First-principles data

[LC-ωPBE-D3(BJ)/SMD//B3LYP-D4] Ge–Si bond cleavage in GeH2(SiH3)-SiH3 (SiGe cluster model) by HO2⁻ in aqueous solution with the anion's O–O bond left intact, reactants plus 3 explicit H2O, etchant conc. 1 M, direct non-adduct route (remark: this method missed its lab check; rough, as its top isn't a saddle; ωB97M-V's barriers for Ge and SiGe are far above those from measured etch rates): largest free energy barrier at 25 °C measured from the reactants or any preceding minimum = 135.6 kJ mol⁻¹, log10 of the Eyring rate constant per bond (s⁻¹) at 25 °C and 1 M etchant = -11.0
[r2SCAN+rVV10] shorted MIM capacitor with a wurtzite Zn0.67Mg0.33O(0001) dielectric and Pt(111) electrodes, 8 cation monolayers, alloy ordered with zigzag chains of the minor cation, misfit taken up by straining the fcc Pt, atomically abrupt interfaces, no domain walls, numbering starts at the interface with negative polarization charge (remark: not checked against measurements): mean QTAIM charge of the cations in cation plane 1 = 1.41 e, mean QTAIM charge of the cations in cation plane 2 = 1.40 e, mean QTAIM charge of the cations in cation plane 3 = 1.41 e, mean QTAIM charge of the cations in cation plane 4 = 1.41 e, mean QTAIM charge of the cations in cation plane 5 = 1.41 e, mean QTAIM charge of the cations in cation plane 6 = 1.41 e
[r2SCAN+rVV10] amorphous HfO2 surface with an OH density of 6.7 nm⁻², (cyclopentadienyl)tris(dimethylamido)hafnium adsorbed, 1.19 nm² supercell (remark: includes a rearrangement of the surface; one patch of a glass that a learned potential made): minimum Hf(molecule)–O(surface) distance = 2.12 Å, minimum N(molecule)–Hf(surface) distance = 2.43 Å, minimum N(molecule)–H(surface) distance = 1.70 Å, maximum Hf-N bond strain in the molecule on adsorption = 14 %, net Bader charge on the adsorbed molecule = 0.07 e
[r2SCAN ΔSCF on r2SCAN+rVV10 geometries] OH-terminated amorphous Al2O3 (7.2 OH nm⁻²), surface O atom (bonded to 2 Al; 4.9 Å below the adsorbate-free surface's top heavy atom) beside reacted Hf(NEtMe)4 (turned into C12H33HfN4 (with H from the slab, on O)), 0.45 nm⁻² coverage (remark: its lab check passed, but had no case like this; one small patch, and a learned potential made the glass; the surface is metastable, as it has a lower form; other products may be lower): O 1s binding energy (referenced to the vacuum level of the adsorbate-free surface, calibrated to one measured line) = 534.59 eV, oxygen 1s core-electron binding energy shift (ΔCEBE) from the same level in the substrate = -1.45 eV, initial-state contribution to the O 1s core-level shift relative to the substrate peak = -1.33 eV, screening component of the substrate-referenced oxygen 1s binding-energy shift = -0.12 eV
[HSE] quartz (silicon(IV) oxide) (space group P3221, no. 154), C-on-Si substitution (CSi), charge +1, spin 1/2, about C1 symmetry, nucleus: Si with 4 O at 1.61 to 1.62 Å, 4.18 Å from the atom with the most spin (remark: the isotropic part lacks core polarization): weakest principal silicon-29 hyperfine coupling = 0.78 MHz, intermediate-magnitude principal value of the ²⁹Si hyperfine tensor = 1.27 MHz, silicon-29 hyperfine interaction along the principal axis of strongest coupling = 1.30 MHz
[B2GP-PLYP-D3(BJ)//ωB97X-D3(BJ)] gas-phase ion-pair formation e⁻ + TiMeF2 → TiF2⁺ + CH3⁻ + e⁻ (remark: not checked against measurements): thermodynamic threshold (T = 0 K) = 10.65 eV
[HSE06-D3(BJ)//r2SCAN+rVV10 with a ωB97M-V cluster correction] H-terminated Si(110) except at the reaction site, reaction SiH2Cl2(g) → SiH2Cl* + Cl* (dissociative adsorption; SiH2Cl goes to the Ge atom and Cl to the Si atom) at two bonded surface atoms (bare Si and bare Ge), 1.25 nm² surface cell (remark: not checked against measurements): precursor-state adsorption energy before reaction (negative = bound) = -0.49 eV, product energy referenced to the separated reactants = -2.19 eV
[r2SCAN with a full core hole] amorphous InGaZnO4 (cooled at 270 K/ps), O atom (neighbours Zn at 1.88 Å (which has 4 O), Zn at 1.92 Å (4 O), Zn at 1.98 Å (4 O), Zn at 2.14 Å (5 O); 3.51 Å from the defect) at an O vacancy (charge 0; the missing O was bonded to 1 In, 1 Ga and 2 Zn; nearest metals Zn at 1.7 Å, Zn at 1.7 Å, Ga at 1.7 Å, In at 2.4 Å and In at 3.4 Å) (remark: such values missed their lab check; a learned potential made the glass; includes a lasting rearrangement of the glass): change in oxygen K-edge X-ray absorption onset energy from that of the same atom without the defect = -0.28 eV, O K-edge absorption centroid shift relative to the same atom without the defect = 0.12 eV
[GGA-PBEsol] rock-salt TiC (space group Fm-3m), Mn on Ti's site (remark: not checked against measurements): ΔEf at a hydrostatic volume change ΔV/V0 = -1.5% = -86 meV, ΔEf at a hydrostatic volume change ΔV/V0 = +1.5% = 81 meV, formation energy shift under -2% in-plane biaxial strain on (001) = -196 meV, formation energy shift under +2% in-plane biaxial strain on (001) = 154 meV, formation energy relative to the unstrained crystal at -1% strain under [100] uniaxial stress = -37 meV, formation energy relative to the unstrained crystal at +1% strain under [100] uniaxial stress = 33 meV
[RPBE//rev-vdW-DF2] BF2 on B/Mo(321) at an B precoverage of 23.4 atoms/nm², surface cell area 1.11 nm² (remark: the same calculation in rev-vdW-DF2 missed its lab check on clean surfaces; the layer has a lower arrangement that the search missed): ΔEf (vs. HF(g), BH3(g), H2(g)) = -3.15 eV, adsorption energy difference from the bare surface (positive if weaker) = -0.39 eV
[RPBE//rev-vdW-DF2] the reaction TiNBr2* → TiNBr* + Br* on N/Ti-terminated TiN(100) (remark: this method puts whole depositions too far uphill): surface reaction energy ΔE, each adsorbate in its own cell = 0.94 eV
[HSE] 4H-carborundum (space group P63mc, no. 186), Na-on-Si substitution (NaSi), -3 charged defect on a quasi-cubic Si site of the 4H lattice (remark: from a small supercell, whose images affect the defect strongly): Na-C bond length (3 nearest C atoms) = 2.16 Å, radial force constant kr between Na and each of its 3 nearest C neighbours = 6.8 eV/Å², Na–C distance (4th nearest C atom) = 2.18 Å, spring constant along the line from sodium to the 4th closest carbon atom = 6.1 eV/Å²